Calculated properties

| crystal | symmetry | case | theory | remark | ε_s | experimental value |
|---|---|---|---|---|---|---|
| ZnN₆ | C2, monoclinic | (001)-plane biaxial strain: -0.8% | DFT (PBEsol) | - | 5.2 | - |
| Rb₂NbSeCl₅ | I4mm, tetragonal | P = 2 GPa | r2SCAN+D3(BJ) | - | 7.1 | - |
| MgSe₂ | Pnnm, orthorhombic | - | DFT (PBEsol) | doubtful | 11.2 | - |
| Cs2CaCd2Se4 | C2/m | -1% biaxial strain in the (010) plane | DFT (PBEsol) | - | 11.1 | - |
| ordered Ba₀.₂Ca₀.₈O | C2/m, monoclinic | - | DFT (PBEsol) | - | 26.4 | - |
| InMoO4F | C2/m | at 6 GPa | DFT (r2SCAN) | - | 7.3 | - |
| LiHfIrGe | F4̄3m, cubic | - | DFT (LDA) | - | 26.3 | - |
| BaCaOS | P6₃mc, hexagonal | - | r2SCAN+D3(BJ)-ATM | - | 9.3 | - |
| Cs3H2F | Immm | - | DFT (r2SCAN) | - | 9.0 | - |
| MgHfIrAl | F-43m | - | DFT (PBEsol) | - | 35.2 | - |
| KInO₂ | P6₃/mmc, hexagonal | (112̄0)-plane biaxial strain: -1% | r2SCAN+D4 | - | 9.2 | - |
| RbK2LaBr6 | R3 | -0.5% biaxial strain in the (0001) plane | DFT (PBEsol) | - | 5.6 | - |
| Zn₄AsPN₆ | Cm, monoclinic | - | DFT (r2SCAN) | - | 10.6 | - |
| zinc blende ZnS | F4̄3m, cubic | shear strain of +4.5% between the [110] and [001] directions | BLYP+D3(BJ) | - | 8.9 | unstrained ZnS (β, F-43m): static permittivity 8.6 (300 K) |
| K₄SeSO₆ | P3m1, trigonal | (0001)-plane biaxial strain: -2% | DFT (PBEsol) | - | 9.4 | - |
| Na2Ta2SeS3 | P3m1 | - | DFT (PBEsol) | - | 12.8 | - |
| KTlTeSe₄ | Cm, monoclinic | (001)-plane biaxial strain: +2.4%, cell clamped out of plane | DFT (PBEsol) | doubtful | 34.3 | - |
| cesium hexabromozirconate (Cs₂ZrBr₆) | P3̄m1, trigonal | - | DFT (r2SCAN) | - | 7.7 | - |
| Cd4SeTe3 | I-42m | - | DFT (PBEsol) | doubtful | 12.1 | - |
| LiInRuH₆ | P312, trigonal | - | DFT (PBEsol) | - | 24.0 | - |
| CsAgMgTe₂ | I4̄m2, tetragonal | uniaxial strain ∥ [100]: +1.5% | PBEsol+D3(BJ)-ATM | - | 10.1 | - |
| Mg2Sn2Se3Te | Cm | -2% biaxial strain in the (100) plane | DFT (r2SCAN) | doubtful | 87.4 | - |
| ordered ZnSe₀.₅Te₀.₅ | I4̄2d, tetragonal | - | DFT (PBEsol) | doubtful | 11.1 | - |
| MgHg3S4 | C2/m | - | DFT (PBEsol) | doubtful | 30.1 | - |